{"formula": "orthorhombic CaSr₂F₆", "sg": "Immm", "xc": "GGA-PBEsol", "bulk modulus K [GPa]": 77}